Simulation summary

formula  space group  system  method  result
LaMn2Ni3  P6/mmm  pair: Mn Ni  a learned potential, in random cells that it relaxed and DFT didn't  MLFF-predicted energy of ordering for MLFF-relaxed structures not relaxed in DFT 44 meV atom⁻¹
CuHfSbSi  P4/nmm  -  DFT (r2SCAN)  magnetic moment 0.0 μ_B/atom
AgCu4Lu  F-43m  -  DFT (r2SCAN)  average volume per atom 14 Å^3/atom
KTeO3  Ima2  -  DFT (r2SCAN)  D_calc 4.61 g/cm^3; atomization energy per atom 3.74 eV atom⁻¹
vacancy-ordered double perovskite Br6HfRb2  -  -  GW (G₀W₀@r2SCAN)  computed band gap Eg 5.7 eV
Ir3Pd2Th3  Cmcm  -  DFT (r2SCAN)  ΔEf -1.0 eV atom⁻¹
Fe2O4Rb  P6_322  -  DFT (r2SCAN)  magnetic moment 0.0 μ_B/atom
GaO4TlZn  R3m  -  DFT (r2SCAN)  computed minimum vertical gap between the valence and conduction bands 0.81 eV